DFT results

We ran DFT (PBEsol) on hexagonal NaCl (P63/mmc, no. 194) (initialized in the P-62m phase) (remark: doubtful: it includes the strain energy of another functional's geometry) and found that its energy relative to the rocksalt structure is 57.70 meV/atom. We ran LAK on cubic LaAs (F-43m, no. 216) and found that its energy relative to the rocksalt structure is 424.5 meV/atom. We ran rev-vdW-DF2 on cubic GeTe (F-43m, no. 216) and found that its energy relative to the rocksalt structure is 310.2 meV/atom. When cubic LuTe (F-43m, no. 216) is calculated with r²SCAN+SOC (remark: doubtful: it includes the strain energy of another functional's geometry), the energy relative to the rocksalt structure is 357.1 meV/atom. When hexagonal LuSe (P63mc, no. 186) is calculated with DFT (PBE) (remark: doubtful: it includes the strain energy of another functional's geometry), the energy relative to the rocksalt structure is 418.1 meV/atom. We ran DFT (PBE) on hexagonal AgCl (P63mc, no. 186) (remark: doubtful: it includes the strain energy of another functional's geometry) and found that its energy relative to the rocksalt structure is -29.34 meV/atom. When NbN (P63mc) is calculated with WC (remark: doubtful: it includes the strain energy of another functional's geometry), the energy relative to the rocksalt structure is 270.5 meV/atom. We ran DFT-LDA on CsCl-type CsBr (remark: doubtful: it includes the strain energy of another functional's geometry) and found that its energy relative to the rocksalt structure is -32.68 meV/atom.